Computed values

Within r2SCAN+rVV10, CsPdPSe4 (space group I4/mcm) is found to have a formation energy from the elements of -0.59 eV/atom. Ca2PdPt2 (space group Immm) was studied in PBEsol, where its formation energy from the elements equals -0.80 eV/atom. Na2HfH6 (space group P-62m) was studied in r²SCAN, where its formation energy from the elements equals -0.44 eV/atom. Sn3SiO8 (space group Cmmm) was studied in HSE06, where its formation energy from the elements equals -1.87 eV/atom. Within r²SCAN, CsTa(PO4)2 (space group P21/m) is found to have a formation energy from the elements of -2.67 eV/atom. Within rev-vdW-DF2, TlCdBrF2 (space group P4mm) is found to have a formation energy from the elements of -1.66 eV/atom. Within r2SCAN+rVV10, HfZrSeS5 (space group Pm) is found to have a formation energy from the elements of -1.38 eV/atom. Within r²SCAN, Ce2RuN4 (space group I4/mmm) is found to have a formation energy from the elements of -0.97 eV/atom. Within r2SCAN+rVV10, Y2Zn3Si (space group P6/mmm) is found to have a formation energy from the elements of -0.57 eV/atom. Within r²SCAN, W2MoPt (space group P21/m) is found to have a formation energy from the elements of -0.12 eV/atom. Within r²SCAN, Sc2InC (space group R-3m) is found to have a formation energy from the elements of -0.68 eV/atom. Within r2SCAN+rVV10, TlBiF4 (space group P21/m) is found to have a formation energy from the elements of -2.43 eV/atom. Within r2SCAN+rVV10, kesterite-type Ag2ZnGeSe4 is found to have a formation energy from the elements of -0.37 eV/atom. KTlS2 (space group I-42d) was studied in HSE06, where its formation energy from the elements equals -0.69 eV/atom. K3Cu2S3 (space group P-62m) was studied in r²SCAN, where its formation energy from the elements equals -0.93 eV/atom. Within r²SCAN, MgNb2O4 (space group Pmma) is found to have a formation energy from the elements of -2.73 eV/atom. Within r2SCAN+rVV10, RbPd5BiS2 (space group P4/mmm) is found to have a formation energy from the elements of -0.51 eV/atom. wurtzite-derived magnesium germanium nitride was studied in r2SCAN+rVV10, where its formation energy from the elements equals -0.79 eV/atom. LiHF2 (space group R-3m) was studied in r²SCAN, where its formation energy from the elements equals -2.46 eV/atom. Measurements on it find a formation enthalpy of -938.05 kJ/mol. Zr3AuN (space group I4/mcm) was studied in r2SCAN+rVV10, where its formation energy from the elements equals -1.11 eV/atom. SrCdO2 (space group P3121) was studied in r²SCAN, where its formation energy from the elements equals -2.01 eV/atom. TlAsO3 (space group R-3) was studied in r2SCAN+rVV10, where its formation energy from the elements equals -1.29 eV/atom. Within r²SCAN, Mg3NbO4N (space group P1) is found to have a formation energy from the elements of -2.54 eV/atom. Within r²SCAN, Cs3H(SH)2 (space group Amm2) is found to have a formation energy from the elements of -0.74 eV/atom.